Calculated properties

MnTa2Se6 (C2/m); r²SCAN+rVV10; EFG Vzz (Mn): 2.38 ×10²¹ V/m²; Mn-site field-gradient asymmetry parameter: 0.07; magnitude of CQ(Mn): 19.0 MHz; max. NQR freq. (Mn): 5.69 MHz; EFG Vzz (Ta): -11.9 ×10²¹ V/m²; Ta-site field-gradient asymmetry parameter: 0.95
Ag₈Zn₄Bi (I4/mmm); r2SCAN; closest Zn–Zn contact distance: 2.61 Å; minimum silver–zinc bond distance d_min: 2.69 Å; closest Ag–Ag contact distance: 2.78 Å; minimum silver–bismuth bond distance d_min: 3.27 Å
Sc₂Co₂Sn (C2/c); r2SCAN; partial DOS of Sc 3d states at EF per eV and Sc atom: 0.41; partial DOS of Co 3d states at EF per eV and Co atom: 0.44; partial DOS of Sn 5s states at EF per eV and Sn atom: 0.014; partial DOS of Sn 5p states at EF per eV and Sn atom: 0.25
Y₃CoAl₃Si₂ (P6̄2m); r2SCAN; ε1 at 633 nm: 13; Im(ε) at 633 nm: 23